DFT results

gaseous HfCl3(O2CH)⁻, doublet, anion of: trichloro(formato)hafnium
functional: ωB97X-D3(BJ)
minimum Cl-Hf-O angle: 87 deg
θ_max(Cl–Hf–O): 153 deg
oxygen–hafnium–oxygen angle: 57 deg